DFT results

Task: estimate the ωB97X-D3(BJ) result for the reactant complex of the gas-phase ligand exchange Ti(CH3)Cl3 + AlI3 → TiCl3I + Al(CH3)I2 (singlet).
Answer: d(Ti–C) for the bond broken by the reaction 2.01 Å, Ti–C Mayer BO (bond cleaved in the reaction) 1.24, d(Al–I) for the bond broken by the reaction 2.58 Å, Al–I Mayer BO (bond cleaved in the reaction) 0.72, Ti–I separation for the bond created by the reaction 2.75 Å and Mayer bond order of the new Ti–I bond made by the reaction 0.72